Simulation summary

AsNaZn (P4/nmm), copper on the zinc site (Cu_Zn), 1-in-8 replacement; PBEsol; energy of substitution 0.33 eV
Ir2NbO8V (Pmmm), fluorine on the oxygen site (F_O) (next to 1 Ir and 2 Nb), 1-in-16 replacement; r2SCAN (remark: doubtful: it includes the strain energy of another functional's geometry); energy of substitution 0.17 eV
NiPdSi2 (Pmn21), iron on the palladium site (Fe_Pd), 1-in-8 replacement; r2SCAN; energy of substitution 0.29 eV
wurtzite AlN (P63mc), C substituting for N, 1 in 18; PBEsol; energy of substitution 5.11 eV
ordered Zn0.5Cd0.5GeP2 (I-4), indium on the cadmium site (In_Cd), 1-in-4 replacement; AM05 (remark: doubtful: it includes the strain energy of another functional's geometry); energy of substitution 0.64 eV
C5Si4Ti (R3m), aluminum on the silicon site (Al_Si) (site 2 of 4), 1-in-16 replacement; r2SCAN (remark: doubtful); energy of substitution 1.64 eV
Hf4TiC2N3 (Cm), Zr substituting for Hf (site 2 of 4), 1 in 12; PBEsol; energy of substitution 0.19 eV
ordered CdS0.625Se0.375 (P3m1), iodine on the sulfur site (I_S) (site 3 of 5), 1-in-15 replacement; PBE+D3 (remark: doubtful: it includes the strain energy of another functional's geometry); energy of substitution 0.98 eV